Calculated properties

C substituting for N (next to 4 Al) in Sc2Al3N5 in Imm2 (1 in 25) was studied in r2SCAN, where its total magnetic moment per cell equals 1 μB and its highest spin magnetic moment among all atomic sites equals 0.445 μB.
Within PBEsol, a neutral vacant hydrogen site (site 2 of 2) in K₄H₂ClBr in P2/m (32-site supercell) is found to have a total magnetic moment per cell of 1 μB and a highest spin magnetic moment among all atomic sites of 0.024 μB.
A neutral vacant rubidium site in NbRbAsO₅Cl in P4/nmm (36-site supercell) was studied in optB88-vdW, where its total magnetic moment per cell equals 1 μB and its highest spin magnetic moment among all atomic sites equals 0.155 μB.
Within mBEEF, a substitutional tellurium impurity at the bromine site (3-fold site) in CaLi₂Br₄ in C2/m (substituted fraction x = 1/20) is found to have a total magnetic moment per cell of 1 μB and a highest spin magnetic moment among all atomic sites of 0.474 μB.
Within LDA+U, a substitutional bismuth impurity at the tellurium site in α-tellurium(IV) oxide (substituted fraction x = 1/8) (remark: doubtful) is found to have a total magnetic moment per cell of 0.001 μB and a highest spin magnetic moment among all atomic sites of 0.000 μB.
Within PBEsol, a substitutional germanium impurity at the phosphorus site (site 4 of 5) in GaIn₅P₅As in P3m1 (substituted fraction x = 1/20) (remark: doubtful: the moment doesn't fit the electron count, so bands are partly filled on this k-mesh) is found to have a total magnetic moment per cell of 0.556 μB and a highest spin magnetic moment among all atomic sites of 0.097 μB.
A neutral Tl vacancy (site 1 of 2) in Tl2O in R-3m (24-atom cell) was studied in mTASK, where its total magnetic moment per cell equals 1.009 μB and its highest spin magnetic moment among all atomic sites equals 0.190 μB.
A substitutional tellurium impurity at the indium site in InSb (indium monoantimonide) in P3m1 (substituted fraction x = 1/18) was studied in optB86b-vdW (remark: doubtful), where its total magnetic moment per cell equals 0.312 μB and its highest spin magnetic moment among all atomic sites equals 0.050 μB.
Within LDA+U, Zn substituting for Au in AuCuF6 in R-3 (1 in 4) is found to have a total magnetic moment per cell of 2.926 μB and a highest spin magnetic moment among all atomic sites of 0.717 μB.
A neutral interstitial fluorine atom in CrKCs₂Br₆ in Fm-3m (30-site supercell) was studied in r2SCAN, where its total magnetic moment per cell equals 8 μB and its highest spin magnetic moment among all atomic sites equals 2.951 μB.
A neutral vacant phosphorus site in CrVO4-type PVO₄ in Cmcm (36-site supercell) was studied in r2SCAN+D3(BJ)-ATM (remark: not the ground state), where its total magnetic moment per cell equals 7 μB and its highest spin magnetic moment among all atomic sites equals 1.296 μB.
Al₂Mn in Cmcm was studied in PBEsol, where its total magnetic moment per cell equals 19.67 μB and its highest spin magnetic moment among all atomic sites equals 1.808 μB.
A substitutional arsenic impurity at the selenium site (site 3 of 3) in La₂Cs₂SSe₃ in P3m1 (substituted fraction x = 1/12) was studied in r2SCAN, where its total magnetic moment per cell equals 1 μB and its highest spin magnetic moment among all atomic sites equals 0.559 μB.
A neutral La vacancy (6-fold site) in La2CN3Cl in Cmmm (28-atom cell) was studied in r2SCAN, where its total magnetic moment per cell equals 1 μB and its highest spin magnetic moment among all atomic sites equals 0.192 μB.
A substitutional hafnium impurity at the indium site (site 1 of 2) in Al₃GaIn₂P₆ in P3m1 (substituted fraction x = 1/6) was studied in LAK (remark: doubtful: the moment doesn't fit the electron count, so bands are partly filled on this k-mesh), where its total magnetic moment per cell equals 0.518 μB and its highest spin magnetic moment among all atomic sites equals 0.228 μB.
A neutral vacant phosphorus site (site 1 of 5) in Ga₆InP₅As₂ in R3m (42-site supercell) was studied in BEEF-vdW (remark: doubtful), where its total magnetic moment per cell equals 0.375 μB and its highest spin magnetic moment among all atomic sites equals 0.042 μB.
Within HLE16, Sb substituting for Te in Ba2Ag2SeTeF2 in P4mm (1 in 4) (remark: doubtful) is found to have a total magnetic moment per cell of 0.991 μB.
A substitutional nitrogen impurity at the oxygen site in LiNaSeO₄ in I-4 (dopant: N, 25%) was studied in PBEsol, where its total magnetic moment per cell equals 1 μB and its highest spin magnetic moment among all atomic sites equals 0.532 μB.
Within PBEsol+U, a substitutional gallium impurity at the zirconium site in cubic zirconium pyrovanadate in Pa-3 (substituted fraction x = 1/4) is found to have a total magnetic moment per cell of 0.997 μB and a highest spin magnetic moment among all atomic sites of 0.101 μB.
Within r2SCAN, a substitutional silver impurity at the magnesium site (site 1 of 2) in MoMg₃N₄ in Pmn2₁ (substituted fraction x = 1/12) is found to have a total magnetic moment per cell of 1 μB and a highest spin magnetic moment among all atomic sites of 0.241 μB.
Within optB88-vdW, a substitutional copper impurity at the mercury site in HgCdOSe in Pca2₁ (substituted fraction x = 1/8) (remark: doubtful: the run may have ended in a false, metastable or unconverged electronic or spin state) is found to have a total magnetic moment per cell of 0.000 μB and a highest spin magnetic moment among all atomic sites of 0.000 μB.
A neutral vacant iron site in FeTl₂LiF₆ in Fm-3m (40-site supercell) was studied in PBEsol+U, where its total magnetic moment per cell equals 16 μB and its highest spin magnetic moment among all atomic sites equals 4.243 μB.
A substitutional nickel impurity at the cadmium site in chalcopyrite cadmium germanium diarsenide (substituted fraction x = 1/8) was studied in optB88-vdW (remark: doubtful: the moment doesn't fit the electron count, so bands are partly filled on this k-mesh), where its total magnetic moment per cell equals 1.1 μB and its highest spin magnetic moment among all atomic sites equals 0.482 μB.
A substitutional rubidium impurity at the barium site (12-fold site) in Ta₂SrBa₃O₉ in P-3m1 (dopant: Rb, 11.1%) was studied in TASK, where its total magnetic moment per cell equals 0.994 μB and its highest spin magnetic moment among all atomic sites equals 0.113 μB.
Within OFR2, Zr substituting for Co in Fe2CoGe in F-43m (1 in 8) (remark: doubtful) is found to have a total magnetic moment per cell of 41.69 μB.
A substitutional magnesium impurity at the silicon site in Bi₄Si₃O₁₂ (bismuth orthosilicate) in I-43d (substituted fraction x = 1/6) was studied in PBEsol, where its total magnetic moment per cell equals 1.999 μB and its highest spin magnetic moment among all atomic sites equals 0.118 μB.
A substitutional arsenic impurity at the oxygen site in LiRbO in Pnma (substituted fraction x = 1/8) was studied in SCAN+rVV10, where its total magnetic moment per cell equals 1 μB and its highest spin magnetic moment among all atomic sites equals 0.334 μB.
A substitutional hafnium impurity at the cadmium site in cadmium germanium diphosphide chalcopyrite (substituted fraction x = 1/16) was studied in N12 (remark: doubtful: the moment doesn't fit the electron count, so bands are partly filled on this k-mesh), where its total magnetic moment per cell equals 1.742 μB and its highest spin magnetic moment among all atomic sites equals 0.513 μB.
Within r2SCAN+D3(BJ), a substitutional erbium impurity at the bismuth site in tetradymite (Bi₂Te₂S) (substituted fraction x = 1/14) is found to have a total magnetic moment per cell of 3 μB and a highest spin magnetic moment among all atomic sites of 2.931 μB.
A substitutional silver impurity at the strontium site in Ca₃SrO₄ in Pm-3m (substituted fraction x = 1/4) was studied in PBEsol, where its total magnetic moment per cell equals 1 μB and its highest spin magnetic moment among all atomic sites equals 0.342 μB.
A substitutional iron impurity at the gallium site (next to 1 As and 3 Sb) in Ga₂AsSb in Pmn2₁ (substituted fraction x = 1/16) was studied in PBEsol (remark: doubtful: the moment doesn't fit the electron count, so bands are partly filled on this k-mesh), where its total magnetic moment per cell equals 3.468 μB and its highest spin magnetic moment among all atomic sites equals 2.697 μB.
A substitutional silicon impurity at the arsenic site in Cd₂Ge₂P₃As in C2 (substituted fraction x = 1/4) was studied in rev-vdW-DF2 (remark: doubtful: the moment doesn't fit the electron count, so bands are partly filled on this k-mesh), where its total magnetic moment per cell equals 0.862 μB and its highest spin magnetic moment among all atomic sites equals 0.130 μB.